Simulation summary

formula	system	method	remark	migration energy for long-range transport measured from the global-minimum site, charge state +2 [eV]
an O vacancy in amorphous InGaZnO4 (cooled at 270 K/ps)	mean over samples	HSE06	a learned potential made the glass; not checked against measurements	1.47